We ran PBE+D3 on defect stannite HgIn2Te4 and found that its lattice parameter a is 6.200 Å and its length of lattice vector c is 12.558 Å. When HgIn2Te4 (I-42m) is measured, a = 6.186, c = 12.37 Å (defect stannite).